| Crystal | Space group | Method | Specific surface energy [J/m^2] |
|---|---|---|---|
| (212) C₃F₄ surface | #60 | r²SCAN+rVV10 | 0.16 |
| (02-21) Sc₇O₃N₄ surface | #146 | r2SCAN | 1.79 |